First-principles data

freestanding (210)-oriented antipolar Pbca Hf0.5Zr0.5O2 thin film with a thickness of 8 cation layers, indexed using lattice parameters 10.0, 5.2 and 5.1 Å, alternating planes of hafnium and zirconium, uptake of 3 H2O per 73 Å² cell on each face / r²SCAN+rVV10 (remark: not checked against measurements; sensitive to the arrangement of H) / effective coordination number in cation layer 7 (counted from the face with the higher vacuum level): 6.8 / effective coordination number in cation layer 8 (counted from the face with the higher vacuum level): 5.9